DFT results

Rb2CrH5 (P4/mmm), Va_H× defect (2-fold site), 32-atom cell; r2SCAN+rVV10 (remark: not the ground state); net spin moment of the cell 13 μB; largest spin moment on one atom 2.571 μB
chalcopyrite MgGeAs2, vanadium at the magnesium position, 1 in 10; PBEsol; net spin moment of the cell 3 μB; largest spin moment on one atom 2.099 μB
Cs3RbAu2Sb2 (Pm), Se substituting for Sb (site 2 of 2), 1 in 8; vdW-DF-cx (remark: doubtful); net spin moment of the cell 0.008 μB; largest spin moment on one atom 0.000 μB
1T-HfS2, Ru_Hf defect, 1 in 9; LDA; net spin moment of the cell 1.998 μB; largest spin moment on one atom 0.997 μB